DFT results

Calculations on rhombohedral sodium yttrium sulfide (space group R-3m, rhombohedral) with HSE06 yield a HSE06 hole complexity factor of 1.1, a HSE06 hole effective mass along the lightest direction of 0.96 m_e, a HSE06 hole effective mass along the heaviest direction of 2.16 m_e, a smallest HSE06-calculated vertical energy distance from the hole band to the next band near the VB edge of 0.05 eV, an assured N_v*K* for holes (HSE06) of 1.1 and an assured DOS mass m_d* for holes from HSE06 of 1.26 m_e. With HSE06, we obtain for cubic Ca6TiO8 (space group Fm-3m, cubic) a HSE06 hole complexity factor of 1.6, a HSE06 hole effective mass along the lightest direction of 3.31 m_e, a HSE06 hole effective mass along the heaviest direction of 3.31 m_e, a smallest HSE06-calculated vertical energy distance from the hole band to the next band near the VB edge of 0.00 eV, an assured N_v*K* for holes (HSE06) of 1.6 and an assured DOS mass m_d* for holes from HSE06 of 4.45 m_e. With HSE06, we obtain for orthorhombic strontium thioaluminate (space group Cccm, orthorhombic) a HSE06 hole complexity factor of 4.5, a HSE06 hole effective mass along the lightest direction of 0.61 m_e, a HSE06 hole effective mass along the heaviest direction of 1.98 m_e, a smallest HSE06-calculated vertical energy distance from the hole band to the next band near the VB edge of 0.00 eV, an assured N_v*K* for holes (HSE06) of 3.1 and an assured DOS mass m_d* for holes from HSE06 of 2.33 m_e. Calculations on orthorhombic rubidium metatitanate (space group Cmce, orthorhombic) with HSE06 yield a HSE06 hole complexity factor of 0.5, a HSE06 hole effective mass along the lightest direction of 24.04 m_e, a smallest HSE06-calculated vertical energy distance from the hole band to the next band near the VB edge of 0.00 eV, an assured N_v*K* for holes (HSE06) of 0.5 and an assured DOS mass m_d* for holes from HSE06 of 15.95 m_e.